First-principles data

## Mn$_2$AlSi [I4/mmm, No. 139]
r2SCAN results
volume: 12.9 A^3/atom